{"formula": "clean monoclinic ZrO₂(-111) substrate after XeF₂ adsorption", "case": "molecular adsorption, coverage 0.75 nm⁻²", "xc": "r2SCAN+rVV10", "remark": "at best metastable, as a reacted form is lower in r2SCAN+rVV10", "shortest adsorbate–surface F–Zr distance [angstrom]": 2.29, "largest change in Xe–F bond distance upon adsorption [angstrom]": 0.099}